Simulation summary

a-Al2O3 (7.2 OH/nm²), reaction O-H* + MoCp2H2 → O-MoH(C5H5)2* + H2 (MoCp2H2 = bis(cyclopentadienyl)dihydridomolybdenum), in-plane cell area 1.11 nm², pressure of the gas 10 Pa; transition-state theory on r2SCAN+rVV10 (remark: this method missed its lab check on sticking probabilities; one patch of a glass that a learned potential made; the slab has a lower form; with estimated vibrations); log10 of the pre-exponential factor for the reaction from the adsorbed state in s⁻¹ at 250 °C: 12.6; lg(k/s⁻¹) for the reaction starting from the adsorbed state, 250 °C: -11.0